{"formula": "cubic yttrium(III) oxide", "case": "zirconium substituting for yttrium neighboring an interstitial hydrogen atom (Zr_Y–H_i), charge -1, spin 1/2, on the Y site with 6 O at a mean 2.28 Å, about C1 symmetry, nucleus: Y with 6 O at 2.25 to 2.35 Å, 3.78 Å from the atom with the most spin", "xc": "PBEsol on HSE06 geometries", "remark": "hardly checked against measurements for such a metal; the isotropic part lacks core polarization", "isotropic hyperfine constant a of yttrium-89 [MHz]": -6.80, "Y-89 axial HFCC b (A∥ = a_iso + 2b) [MHz]": -1.46}
{"formula": "α-Al2O3", "sg": "R-3c", "case": "Ga on Al's site next to Y on Al's site, charge +1, spin 1/2, about C1 symmetry, nucleus: Y with 8 O at 2.07 to 3.07 Å, part of the defect, 4.24 Å from the atom with the most spin", "xc": "r²SCAN on HSE06 geometries", "remark": "the isotropic part lacks core polarization", "isotropic hyperfine constant a of yttrium-89 [MHz]": -5.21, "Y-89 axial HFCC b (A∥ = a_iso + 2b) [MHz]": -2.74}
{"formula": "baddeleyite (zirconium oxide)", "case": "titanium substituting for zirconium neighboring yttrium substituting for zirconium (Ti_Zr–Y_Zr), charge 0, spin 1/2, about C1 symmetry, nucleus: Y with 7 O at 2.16 to 2.47 Å, part of the defect, 4.61 Å from the atom with the most spin", "xc": "PBEsol on HSE06 geometries", "remark": "a lower, rearranged state exists; the isotropic part lacks core polarization", "isotropic hyperfine constant a of yttrium-89 [MHz]": -4.32, "Y-89 axial HFCC b (A∥ = a_iso + 2b) [MHz]": -1.43}
{"formula": "m-hafnium dioxide", "case": "tungsten substituting for hafnium neighboring yttrium substituting for hafnium (W_Hf–Y_Hf), charge -1, spin 1, about C1 symmetry, nucleus: Y with 7 O at 2.17 to 2.36 Å, part of the defect, 3.31 Å from the atom with the most spin", "xc": "r²SCAN on HSE06 geometries", "remark": "hardly checked against measurements for such a metal; the isotropic part lacks core polarization", "isotropic hyperfine constant a of yttrium-89 [MHz]": -1.34, "Y-89 axial HFCC b (A∥ = a_iso + 2b) [MHz]": -0.14}
{"formula": "HfZrO4", "sg": "Pc", "case": "W on Hf's site next to Y on Hf's site, polar orthorhombic phase, Hf and Zr in alternate (001) planes, charge -1, spin 1, about C1 symmetry, nucleus: Y with 7 O at 2.16 to 2.35 Å, part of the defect, 3.51 Å from the atom with the most spin", "xc": "DD-PBE0 on HSE06 geometries", "remark": "hardly checked against measurements for such a metal; the isotropic part lacks core polarization", "isotropic hyperfine constant a of yttrium-89 [MHz]": -2.00, "Y-89 axial HFCC b (A∥ = a_iso + 2b) [MHz]": -0.18}
{"formula": "hafnium orthosilicate", "sg": "I4_1/amd, No. 141", "case": "phosphorus substituting for silicon neighboring yttrium substituting for hafnium (P_Si–Y_Hf), charge -1, spin 1/2, about C1 symmetry, nucleus: Y with 8 O at 2.22 to 2.41 Å, part of the defect, 3.79 Å from the atom with the most spin", "xc": "PBEsol on HSE06 geometries", "remark": "this charge is never the stable one; the isotropic part lacks core polarization", "isotropic hyperfine constant a of yttrium-89 [MHz]": -1.37, "Y-89 axial HFCC b (A∥ = a_iso + 2b) [MHz]": -0.13}
{"formula": "quartz-type germanium oxide", "case": "yttrium substituting for germanium (Y_Ge), charge 0, spin 1/2, about C1 symmetry, nucleus: Y with 6 O at 2.04 to 3.05 Å, part of the defect, 2.48 Å from the atom with the most spin", "xc": "HSE06", "remark": "a lower, rearranged state exists; the isotropic part lacks core polarization", "isotropic hyperfine constant a of yttrium-89 [MHz]": 4.85, "Y-89 axial HFCC b (A∥ = a_iso + 2b) [MHz]": 0.06}